First-principles data

the gas-phase reaction InMe2Cl + NH3 → InMeCl(NH2) + CH4 was studied in transition-state theory on ωB97M-V//PBE0-D3(BJ) (remark: not checked against measurements; the barrier from the reactants' complex may be much higher), where its log10 of the pseudo-first-order rate constant in s⁻¹ at 100 Pa of co-reactant and 200 °C equals -7.1, its log10 of the pseudo-first-order rate constant in s⁻¹ at 100 Pa of co-reactant and 300 °C equals -5.4 and its log10 of the pseudo-first-order rate constant in s⁻¹ at 100 Pa of co-reactant and 400 °C equals -4.1.
Within transition-state theory on ωB97M-V//PBE0-D3(BJ), the gas-phase reaction SiMe(NMe2)3 + H2O → Si(NMe2)3(OH) + CH4 (remark: not checked against measurements; the barrier from the reactants' complex may be much higher) is found to have a log10 of the pseudo-first-order rate constant in s⁻¹ at 100 Pa of co-reactant and 200 °C of -20.7, a log10 of the pseudo-first-order rate constant in s⁻¹ at 100 Pa of co-reactant and 300 °C of -16.8 and a log10 of the pseudo-first-order rate constant in s⁻¹ at 100 Pa of co-reactant and 400 °C of -14.0.
the gas-phase reaction SnCl4 + H2S → SnCl3(SH) + HCl was studied in transition-state theory on ωB97M(2)//PBE0-D3(BJ) (remark: not checked against measurements; the barrier from the reactants' complex may be much higher), where its log10 of the pseudo-first-order rate constant in s⁻¹ at 100 Pa of co-reactant and 200 °C equals -6.2, its log10 of the pseudo-first-order rate constant in s⁻¹ at 100 Pa of co-reactant and 300 °C equals -4.6 and its log10 of the pseudo-first-order rate constant in s⁻¹ at 100 Pa of co-reactant and 400 °C equals -3.4.
the gas-phase reaction CoI2 + H2 → CoHI + HI was studied in transition-state theory on ωB97M-V//PBE0-D3(BJ) (remark: not checked against measurements; the saddle lies below the separated products; spin-orbit coupling is treated only roughly; oxidative addition wasn't searched), where its log10 of the pseudo-first-order rate constant in s⁻¹ at 100 Pa of co-reactant and 200 °C equals -9.1, its log10 of the pseudo-first-order rate constant in s⁻¹ at 100 Pa of co-reactant and 300 °C equals -6.4 and its log10 of the pseudo-first-order rate constant in s⁻¹ at 100 Pa of co-reactant and 400 °C equals -4.6.